Computed values

Crystal & Symmetry & Theory & Remark & Energy of formation [eV per atom] \\
\hline
Co9 Cr1 V2 & P4/mmm & optB88-vdW & doubtful: it includes the strain energy of another functional's geometry & -0.1 \\